Calculated properties

Task: estimate the r2SCAN+rVV10 result for the indium tantalate (−111) (wolframite type)–iridium(111) interface (remark: this method failed a lab check: a work of adhesion's change between two substrates).
Answer: work of separation 1.38 J/m², work of adhesion (at most twice the metal's surface energy) 1.38 J/m² and contact angle 122 degrees

Q: What does r2SCAN+rVV10 give for Fm-3m VN(100) on P4/nmm NdOBr(001) (remark: this method failed a lab check: work of separation)?
A: The work of separation is 0.41 J/m².

Q: What does r2SCAN+rVV10 give for cubic HfRu(111)/hexagonal ruthenium(0001)?
A: The work of separation is 4.52 J/m², the shortest distance across is 2.49 Å and the contact potential is -0.91 eV.

Task: estimate the r2SCAN+rVV10 result for hexagonal copper(II) sulfide (0001)/rhombohedral RbNdO2(0001) (remark: this method failed a lab check: work of separation).
Answer: work of separation 0.61 J/m²

Task: estimate the r2SCAN+rVV10 result for R-3c LaAlO3(10-14) on Fd-3m La2Hf2O7(110).
Answer: work of separation 1.05 J/m², shortest distance across 2.04 Å and interface dipole 0.61 eV

Task: estimate the r2SCAN+rVV10 result for rutile-type iridium oxide (100)/cubic strontium titanate (110) (remark: this method failed a lab check: work of separation).
Answer: work of separation 2.39 J/m²

Task: estimate the r2SCAN+rVV10 result for hexagonal tungsten carbide (10-10)/tetragonal SmSF(001) (remark: this method failed a lab check: work of separation).
Answer: work of separation 1.02 J/m²

Q: What does r2SCAN+rVV10 give for monoclinic lithium orthotantalate (001)/tetragonal SmSF(001)?
A: The work of separation is 0.81 J/m², the shortest distance across is 2.22 Å and the interface dipole is -1.20 eV.

Task: estimate the r2SCAN+rVV10 result for orthorhombic Ag2GeS3(100)/monoclinic zirconia(11-1).
Answer: work of separation 0.42 J/m², shortest distance across 2.37 Å and interface dipole 0.25 eV

Q: What does r2SCAN+rVV10 give for P4/mmm TiAlN2(001) [rock salt (100)] on P63/mmc Zr(10-11)?
A: The work of separation is 3.22 J/m², the shortest distance across is 2.39 Å and the contact potential is -2.21 eV.

Q: What does r2SCAN+rVV10 give for t-HfO2(001)/cubic calcium sulfide (100)?
A: The work of separation is 0.58 J/m², the shortest distance across is 2.52 Å and the interface dipole is 0.60 eV.

Q: What does r2SCAN+rVV10 give for the ditungsten boride (101) (CuAl2 type)–copper(001) interface?
A: The work of separation is 3.95 J/m², the work of adhesion (at most twice the metal's surface energy) is 3.95 J/m², the contact angle is 17 degrees and the spacing is 1.70 Å.

Q: What does r2SCAN+rVV10 give for orthorhombic diniobium carbide (100)/4H silicon carbide (10-10) (remark: this method failed a lab check: work of separation)?
A: The work of separation is 3.82 J/m².

Q: What does r2SCAN+rVV10 give for orthorhombic platinum silicide (011)/face-centered cubic gold(111)?
A: The work of separation is 2.32 J/m², the shortest distance across is 2.38 Å and the contact potential is -0.13 eV.

Q: What does r2SCAN+rVV10 give for P6322 Ni3N(0001) on P-3m1 SrMg2Sb2(0001) (remark: this method failed a lab check: work of separation)?
A: The work of separation is 2.21 J/m².

Task: estimate the r2SCAN+rVV10 result for cubic lanthanum oxide (110)/cubic magnesium aluminate (110).
Answer: work of separation 1.36 J/m², shortest distance across 1.79 Å and interface dipole -1.74 eV

Task: estimate the r2SCAN+rVV10 result for rock-salt niobium nitride (100)/cubic tantalum carbide (100).
Answer: work of separation 3.56 J/m², shortest distance across 2.20 Å and contact potential -0.36 eV

Q: What does r2SCAN+rVV10 give for P42/mnm MgH2(110) on C2/c Ba2ZnO3(010)?
A: The work of separation is 0.30 J/m², the shortest distance across is 2.94 Å and the interface dipole is 0.46 eV.

Task: estimate the r2SCAN+rVV10 result for P63/mmc Ti2GaN(0001) on R-3c NdAlO3(10-11) (remark: this method failed a lab check: work of separation).
Answer: work of separation 1.91 J/m²

Q: What does r2SCAN+rVV10 give for rhombohedral AgScO2(0001)/monoclinic barium bismuthate (20-1)?
A: The work of separation is 1.83 J/m², the shortest distance across is 2.04 Å and the interface dipole is -0.18 eV.

Task: estimate the r2SCAN+rVV10 result for Fd-3m LuIr2(111) on C2/m NbAs2(10-1).
Answer: work of separation 2.87 J/m², shortest distance across 2.36 Å and contact potential -1.17 eV

Task: estimate the r2SCAN+rVV10 result for orthorhombic dicalcium silicate (100)/NaCl-type potassium iodide (110).
Answer: work of separation 1.04 J/m², shortest distance across 2.77 Å and interface dipole -0.63 eV

Task: estimate the r2SCAN+rVV10 result for the ruthenium monosilicide (110) (caesium chloride type)–AgMg(110) interface.
Answer: work of separation 2.48 J/m², work of adhesion (at most twice the metal's surface energy) 2.18 J/m², contact angle 0 degrees and spacing 2.35 Å

Task: estimate the r2SCAN+rVV10 result for monoclinic arsenic telluride (001)/cubic manganese selenide (100).
Answer: work of separation 0.44 J/m², shortest distance across 2.80 Å and interface dipole -0.17 eV